crystal	space group	theory	result
monoclinic CdSe2O5	C2/c, No. 15	r2SCAN+rVV10	shear modulus 18 GPa; Young's modulus 48 GPa
hexagonal Hf5Ge3	P63/mcm, No. 193	r2SCAN	bulk modulus 141 GPa